First-principles data

LiSi2N3 (P61) was studied in r²SCAN, where its density equals 3.06 g/cm3, its energy relative to the most stable decomposition products equals 58 meV per atom and its cohesive energy per atom equals 5.48 eV atom⁻¹.